| crystal | space group | theory | hole mass in the lightest direction [mₑ] | hole mass in the heaviest direction [mₑ] | density-of-states mass of the holes [mₑ] | holes' distance to the next band at their edge [eV] | holes' least distance to the next band, among the states near their edge [eV] | distance from the holes' edge to the other spin's [eV] |
|---|---|---|---|---|---|---|---|---|
| ScGeSe3 | R-3, rhombohedral | a calculation of effective masses (r2SCAN on HSE06+D3's structure, without spin-orbit coupling) | 0.95 | 1.27 | 4.23 | 0.01 | 0.00 | 0.00 |